DFT results

formula	space group	functional	result
monoclinic K3(HF)2(HSO4)(SO4)	C2, No. 5	r2SCAN shifted to the HSE06 gap	threshold energy for direct absorption of 1 per micrometer 8.88 eV; calculated absorption edge offset above E_g 1.33 eV; threshold energy for direct absorption of 10 per micrometer 9.67 eV; α at 589 nm (direct transitions only) 0.00 per μm; theoretical maximum power conversion efficiency of a 0.5 μm thick solar cell from direct absorption 0.0 %
tetragonal Rb3Ca2F7	I4/mmm, No. 139	hybrid DFT (HSE06)	calculated bandgap 8.2 eV
Ti6Zn2CN	Fm-3m	DFT (r2SCAN)	ΔE_f -0.8 eV atom⁻¹
tetragonal Y2ZrZn	P4/mmm, No. 123	DFT (r2SCAN)	reflectance at 450 nm 51 %; reflectance at 550 nm 51 %; reflectance at 633 nm 51 %; reflectance at 650 nm 52 %
MgScSe2	P-3m1	DFT (r2SCAN)	perceptual lightness L* 33; CIELAB a* (+ red, − green) 4; CIELAB yellow-blue coordinate b* -20; metric chroma C*_ab 20
orthorhombic Sc3Pd	Cmcm, No. 63	DFT (r2SCAN)	number of 3d electrons per scandium atom in filled states 1.8; band center ε_3d − E_F of occupied Sc states -1.29 eV; number of 4d electrons per palladium atom in filled states 9.3; band center ε_4d − E_F of occupied Pd states -3.84 eV
hexagonal Hf4AlC2Bi	P-6m2, No. 187	DFT (r2SCAN)	V_zz(Bi) -44.1 ×10²¹ V/m²; asymmetry parameter of the electric field gradient at Bi 0.00; absolute value of the nuclear quadrupole coupling constant of bismuth 450 MHz; highest NQR transition frequency for Bi 75.0 MHz
tetragonal Cs3CoCl5	I4/mcm, No. 140	r2SCAN+U+rVV10	number of 5p electrons per cesium atom in filled states 6.0; centre of gravity of the occupied Cs 5p states with respect to the top of the valence band -6.28 eV; number of 3d electrons per cobalt atom in filled states 7.2; centre of gravity of the occupied Co 3d states with respect to the top of the valence band -2.78 eV; number of 3p electrons per chlorine atom in filled states 5.7; centre of gravity of the occupied Cl 3p states with respect to the top of the valence band -1.36 eV